crystal & symmetry & functional & remark & energy of mixing ΔE_mix (reference states: SrAl and SrIn, both in space group R-3m) [meV/atom] \\
\hline
monoclinic intermetallic Sr2AlIn & Cm, No. 8 & PET-OMat-S (machine-learned potential) & doubtful: the cell and its end members may not have kept one structure & 32.74 \\